Calculated properties

Q: What does r2SCAN+U give for O3-NaCoO2 (space group R-3m)?
A: The isochoric specific heat at 298 K is 0.635 J/(g K).